Simulation summary

formula	space group	case	functional	remark	result
H transfer from adsorbed C2H5 to the Ni/Si-terminated NiSi(010) surface (unit cell with b < a < c) to give CH3CH* and H*	-	-	rev-vdW-DF2	-	stretched C-H bond length in the TS geometry (bond breaking) 1.87 Å; ν_imag of the transition state (magnitude, slab frozen) 765 cm-1; q_Bader(ads) at the TS -1.14 e; zero-point vibrational energy correction to the forward reaction barrier -0.18 eV
tantalum	Im-3m	under a constant hydrostatic pressure of 4 GPa, in tension along [111], other stresses relaxed, stress and strain counted from the hydrostatic state	DFT (r2SCAN)	the structure may change to another form before the highest stress; past the first instability in r2SCAN	length of the most stretched Ta–Ta bond at 22.5% tensile strain 3.482 Å; length of the most stretched Ta–Ta bond at 25% tensile strain 3.553 Å; length of the most stretched Ta–Ta bond at 27.5% tensile strain 3.624 Å; length of the most stretched Ta–Ta bond at 30% tensile strain 3.695 Å; length of the most stretched Ta–Ta bond at 32.5% tensile strain 3.766 Å; length of the most stretched Ta–Ta bond at 35% tensile strain 3.837 Å
amorphous oxide with a metal composition of In:Ga:Zn = 3:1:2	-	Zn atom (bonded to 3 O and 1 H; to 4 O without the defect; 1.72 Å from the defect) at an O vacancy holding one H (charge +1; as H on metal; the missing O was bonded to 1 In, 1 Ga and 2 Zn; nearest metals Zn at 2.0 Å, Zn at 2.0 Å, In at 2.5 Å, Ga at 2.9 Å and Ga at 3.2 Å)	DFT (r2SCAN)	not checked against measurements; a learned potential made the glass; without the cell's charged background, about 0.2 eV higher per unit of positive charge; with the core hole its sign may differ	initial-state Zn 1s core-level shift (CLS) from the mean Zn binding energy in the defect-free film 0.72 eV; initial-state Zn 1s core-level shift (CLS) from the same atom's binding energy in the pristine structure 0.56 eV
gaseous SbFBr2	-	name: dibromofluoroantimony	ωB97X-D3(BJ)	-	ZPVE 0.099 eV
indium gallium zinc oxide	R3m	Pb on the Zn site	hybrid DFT (HSE06)	spin-orbit coupling matters here, and is left out; a charge may not be stable; the host's gap may be too narrow	ε(+2/+1) − Ev 2.04 eV; Ec − ε(+2/+1) 1.00 eV; ε(+1/0) − Ev 2.21 eV; Ec − ε(+1/0) 0.83 eV
WCl5/Si(100)-(2×1)-Cl (one Cl bonded to each dimer atom)	-	coverage 0.85 per nm², intact	r2SCAN+rVV10	not checked against measurements	adsorption energy E_ads (negative = exothermic) -0.40 eV
gas-phase reaction Al(hfac)(CH3)2 → Al(CF2C(O)CHC(CF3)O)(CH3) + CH3F	-	hfac: hexafluoroacetylacetonate	r2SCAN-D4//PBE0-D3(BJ)	not checked against measurements	reaction enthalpy ΔrH at T = 298 K 154.5 kJ mol⁻¹
cyclo[C(C(C)(CH3))CHCHC(CH2)CHCH] adsorbed on Ru(0001)	-	-	rev-vdW-DF2	this method missed its lab check	formation energy w.r.t. CH4(g) + H2(g) 7.07 eV
dried amorphous SiO2, with strained, exposed Si and 1.4 free OH per nm²	-	reaction PCl3 → PCl2* + Cl* (opening one of the surface's Si-O bonds), 1.45 nm² cell, gas at 10 Pa	transition-state theory on HSE06-D3(BJ)//r2SCAN+rVV10	r2SCAN+rVV10 missed its lab check on sticking probabilities; one patch of a glass that a learned potential made; the product can fall back, so it assumes a further step that takes 1 s; the slab has a lower form	log10 of the net rate per site in s⁻¹ at 150 °C, ignoring competing reactions 1.6; log10 of the net rate per site in s⁻¹ at 250 °C, ignoring competing reactions 1.2; log10 of the net rate per site in s⁻¹ at 350 °C, ignoring competing reactions 0.5; log10 of the net rate per site in s⁻¹ at 450 °C, ignoring competing reactions -1.3
gas-phase dissociative electron attachment e⁻ + YCl2(NHMe) → YCl2⁻ + NHMe	-	-	B2GP-PLYP-D3(BJ)//ωB97X-D3(BJ)	not checked against measurements	0 K thermochemical threshold energy 2.45 eV
gaseous P(NH2)2	-	name: diamidophosphorus	binary-encounter-Bethe (BEB) theory on Hartree-Fock orbitals with an ωB97M-V threshold	not checked against measurements	peak electron-impact total ionization cross section (TICS) 8.83 Å²; E(σ_max) for electron-impact ionization 70 eV
dissociation of adsorbed C2H4 into adsorbed CH2CH and adsorbed H on the Si-terminated (021) surface of C49-TiSi2 (indexed with a < c < b)	-	-	rev-vdW-DF2	-	stretched C-H bond length in the TS geometry (bond breaking) 1.60 Å; ν_imag of the transition state (magnitude, slab frozen) 966 cm-1; q_Bader(ads) at the TS -1.66 e; zero-point vibrational energy correction to the forward reaction barrier -0.18 eV
β-Si3N4(0001) surface terminated with 6.0 NH2 and 6.0 NH per nm²	-	band of the N-H stretch of weakly hydrogen-bonded NH bonded to two Si (2 modes per cell) at the reacting site before the step N-H* + Si(nPr)Cl3 → N-Si(nPr)Cl2* + HCl, 1.5 nm² cell	r2SCAN+rVV10	such values missed their lab check in r2SCAN+rVV10	harmonic freq. (intensity-weighted avg.) 3394 cm-1; harmonic frequency of the deuterated isotopologue (D replacing H) 2479 cm-1
the gas-phase dissociative electron attachment e⁻ + WOF4(AsH3) → WOF3(AsH3)⁻ + F	-	-	ωB97M-V//ωB97X-D3(BJ)	not checked against measurements; a ground state's spin is unsure	0 K thermochemical threshold energy 3.76 eV
α-Al2O3	R-3c	Si on Al's site, charge +1	DFT (r2SCAN)	-	O Bader charge averaged over 3 atoms located 1.8 Å from the center of the defect -1.66 e; O Bader charge averaged over 3 atoms located 1.9 Å from the center of the defect -1.66 e; Q_Al (Bader, single atom at r = 2.6 Å from the defect centre) 2.51 e; Al Bader charge averaged over 3 atoms located 2.8 Å from the center of the defect 2.51 e; O Bader charge averaged over 3 atoms located 3.2 Å from the center of the defect -1.67 e; Al Bader charge averaged over 2 atoms located 3.2 Å from the center of the defect 2.51 e
Fe at the Σ5 (310)[001] symmetric tilt grain boundary in bcc Mo	-	most stable site, one solute atom per 0.78 nm²	DFT (r2SCAN)	-	d_min(Fe-Mo) at the Fe solute 2.50 Å; atoms-in-molecules (AIM) charge of the Fe solute atom -0.10 e; Hirshfeld magnetic moment of the Fe solute 2.67 Bohr magnetons; Fe solute Voronoi volume 15.9 Å^3
bare Cu(111)	-	surface Cu atom (bonded to 9 Cu, and to Al of the adsorbate; level with the adsorbate-free surface's top heavy atom; one of 2 alike) beside intact adsorbed AlMe3, coverage 1.14 per nm²	PBEsol ΔSCF on r2SCAN+rVV10 geometries	its lab check passed, but had no case like this	copper 2p3/2 electron binding energy below the Fermi level after calibration against a single experimental peak 932.73 eV; Cu 2p3/2 CLS relative to the substrate component -0.08 eV
amorphous HfO2 with 6.7 OH per nm²	-	reaction O-H* + HfCp2Cl2 → O-Hf(C5H5)2Cl* + HCl (HfCp2Cl2 = dichlorobis(cyclopentadienyl)hafnium) at a full inhibitor layer of (dimethylamino)trimethylsilane (bound by SiMe3(NMe2) + H* → SiC3H9* + C2H7N; 2.5 per nm²), less one molecule per cell,, 1.19 nm² cell	r2SCAN+rVV10	not checked against measurements; from a constrained structure, not a true saddle; one patch of a glass that a learned potential made	transition-state energy relative to the separated reactants 0.42 eV; activation barrier relative to the adsorbed state 1.48 eV; ETS(inhibited) − ETS(uninhibited), each at its best site 0.97 eV
cobalt disilicide	Fm-3m	Au on the Co site, rich limits set by the pure elements or spontaneous vacancies, ignoring other compounds	PBEsol on r2SCAN geometries	not checked against measurements	Au impurity formation energy in the Co-rich limit, referenced to bulk Au 1.96 eV; Au impurity formation energy in the Si-rich limit, referenced to bulk Au 0.22 eV
wurtzite GaN with Sc on 37.5% of the cation sites	-	stress-free, one quasi-random Ga30Sc18N48 cell, lowest unconstrained path found for polarization reversal in 48 formula units	HSE06 on r2SCAN+rVV10 geometries	-	calculated VBM–CBM gap (at the transition state) 3.3 eV
pseudomorphic Ni film on Zn(0001)	-	-	DFT (PBEsol)	the same calculation in r2SCAN+rVV10 missed its lab check on wetting	differential formation energy per atom of monolayer 1, unstrained bulk metal reference (wetting if negative) 0.57 eV; incremental formation energy per atom of layer 2 vs. unstrained bulk metal 0.13 eV; incremental formation energy per atom of layer 3 vs. unstrained bulk metal 0.07 eV; change in surface energy on adding the first monolayer, relative to the bulk metal 1.55 J/m^2; Eb(1 ML) = (E_slab + N E_atom − EML/slab)/N 4.89 eV; energy per atom for the first ML to go subsurface, under the outermost substrate layer -0.77 eV
bare GaN(10-10)	-	Cl atom (in C2H6ClSi; bonded to Si, and to Ga of the surface) of reacted SiMe3Cl (split into C2H6ClSi (on Ga and N) and CH3 (on Ga)), coverage 1.01 per nm²	PBEsol ΔSCF on r2SCAN+rVV10 geometries	its lab check passed, but had no case like this; other products may be lower	EB(Cl 2p3/2) (adsorbate-free surface E_vac = 0, calibrated to one experimental line) 205.22 eV
clean Ir(111)	-	C atom (bonded to O and W, and to Ir of the surface; one of 2 alike) of intact adsorbed W(CO)6, coverage 0.98 per nm²	r2SCAN on r2SCAN+rVV10 geometries	at best metastable, as a reacted form is lower	ground-state Bader charge of C 0.57 e; final-state Bader charge of C, including the core-hole charge -0.12 e; core-hole-induced increase in the adsorbate's Bader electron count (overestimates CT) 1.08
gaseous RuCl3(NH2)⁻	-	quartet, anion of: amidotrichlororuthenium	PBE0-D3(BJ)//ωB97X-D3(BJ)	a ground state's spin is unsure	electronic spin-state splitting E_doublet − E_quartet 0.19 eV
Ir adatom on free-standing 1H-phase MoS2 monolayer with three missing S columns about a single ring	-	-	RPBE on r2SCAN+rVV10 geometries	the same calculation in r2SCAN+rVV10 missed its lab check	binding energy at the global-minimum site with respect to the free atom, positive if bound 5.89 eV; energy of the lowest-energy site referenced to the adatom on the pristine sheet -3.44 eV
Sn adatom on free-standing monolayer 2H-MoS2	-	-	r2SCAN+rVV10	not checked against measurements	neutral formation energy referenced to α-Sn 2.27 eV
amorphous oxide with a metal composition of In:Ga:Zn = 4:2:3	-	O atom (bonded to 1 In, 1 Ga and 1 Zn; 3.80 Å from the defect) at interstitial H (charge -1; as H on metal; nearest metals In at 2.0 Å, In at 2.0 Å, In at 2.3 Å, Zn at 3.0 Å and Zn at 3.0 Å)	HSE06 on r2SCAN geometries	such values missed their lab check; a learned potential made the glass; usually not the lowest form at this charge; includes a lasting rearrangement of the glass	¹⁷O C_Q 4.83 MHz
gaseous WO2(OH)(OtBu)⁻	-	doublet, anion of: (tert-butoxo)(hydroxo)dioxotungsten	ωB97X-D3(BJ)	-	ZPVE 3.951 eV
3C-SiC	F-43m	Ar migration by the interstitial mechanism, path: the lowest for long-range travel, charge 0	DFT (r2SCAN)	not checked against measurements	energy barrier to migration with the cell volume changed hydrostatically by -1.5% 1.741 eV; energy barrier to migration with the cell volume changed hydrostatically by +1.5% 1.610 eV; migration energy at -2% biaxial strain in the (001) plane for the most favorable orientation 1.803 eV; migration energy at +2% biaxial strain in the (001) plane for the most favorable orientation 1.550 eV; migration energy at -1% strain under uniaxial stress along [110], most favorable orientation 1.748 eV; migration energy at +1% strain under uniaxial stress along [110], most favorable orientation 1.648 eV
amorphous In2O3	-	O atom (bonded to 3 In; 3.93 Å from the defect) at interstitial H (charge -1; as H on metal; nearest metals In at 1.9 Å, In at 2.0 Å, In at 2.9 Å, In at 3.0 Å and In at 3.2 Å)	DFT (r2SCAN)	not checked against measurements; a learned potential made the glass; usually not the lowest form at this charge; without the cell's charged background, about 0.2 eV higher per unit of positive charge; with the core hole its sign may differ	initial-state O 1s core-level shift (CLS) from the mean O binding energy in the defect-free film -0.64 eV; initial-state O 1s core-level shift (CLS) from the same atom's binding energy in the pristine structure -0.19 eV
bare rutile SnO2(110)	-	ordered monolayer of the phosphonic acid C18H39O3P (R-PO(OH)2 → RPO3H* + H*, R = octadecyl, H* on a surface anion), 4.66 molecules per nm², 2 per cell	r2SCAN+rVV10 on rev-vdW-DF2 geometries	this kind of calculation missed its lab check; sensitive to the slab's thickness; such changes were mostly too negative; not every molecule is bonded to the surface; protons moved, so the layer isn't quite the equation's product	work function shift relative to the uncoated surface, from the vacuum potential step in the absence of band bending -2.14 eV
monoclinic HfO2, space group P21/c, with Sn substituted on 25% of the cation sublattice	-	stress-free, one quasi-random Hf24Sn8O64 cell	DFT (PBEsol)	not checked against measurements	energy difference from the polar Pca2_1 phase, E − E(Pca2_1) -44.6 meV per formula unit